Computed values

Formula & Space group & Method & Calculated smallest valence-to-conduction band separation at the same k-point [eV] \\
\hline
K(HF)(H2PO4) & P21/c & r2SCAN & 6.62 \\